Calculated properties

WV3S2Se6 in P3m1, on the lattice of WMo3S2Se6 | rev-vdW-DF2 | net moment 0.20 μB per atom
W3GaC2 in P63/mmc | TASK | density of states within about 0.4 eV of the Fermi level 0.563 states/eV per atom
Mn2CuAl2Ga in I4/mmm | PET-OMat-S (machine-learned potential) | elastic constant C44 84.84 GPa | Poisson's ratio (Hill average) 0.288 | longitudinal speed of sound in a polycrystal 5.936 km/s | transverse speed of sound in a polycrystal 3.239 km/s | elastic Debye temperature 453.7 K
Ti3O in R32, at 8 GPa | DFT-PBEsol | theoretical band gap 0.00 eV
silver dicyanamide (AgC2N3) in Pnma, +3% biaxial strain in the (001) plane, other dimensions held | hybrid DFT (HSE06) | theoretical smallest direct gap 5.172 eV
BaLaZnNbO6 in P1, -1% uniaxial strain along [001] | DFT-PBEsol | theoretical smallest direct gap 3.207 eV
aluminum antimonide (AlSb) in Cmcm | DFT-PBEsol | longitudinal speed of sound in a polycrystal 4.254 km/s | transverse speed of sound in a polycrystal 2.363 km/s | elastic Debye temperature 275.9 K [experiment: AlSb (F-43m): longitudinal speed of sound = 4.91 km/s, transverse speed of sound = 2.84 km/s; AlSb (zincblende, F-43m): Debye temperature = 295.4 K (from elastic constants, referred to 0 K)]
K2CdSiS4 in I-42m, on the lattice of Ag2CdSiS4 | LC-ωPBE | theoretical smallest direct gap 8.774 eV
Fe6C3N2 in R-3m, at 6 GPa | DFT (r2SCAN) | density of states within about 0.4 eV of the Fermi level 0.751 states/eV per atom
Zn2Cd2SSeTe2 in Amm2, -2.4% biaxial strain in the (001) plane, other dimensions held | Stillinger-Weber (force field) | energy relative to the unstrained cell 14.05 meV/atom | mean in-plane stress, positive in tension -3.734 GPa
RbErS2 in R-3m, at 2 GPa | PBEsol+SOC | net moment 0.72 μB per atom
hafnium triselenide (HfSe3) in Cmcm, -1% biaxial strain in the (010) plane | HSE06+D3 | theoretical smallest direct gap 1.187 eV | energy relative to the unstrained cell 2.193 meV/atom | mean in-plane stress, positive in tension -1.420 GPa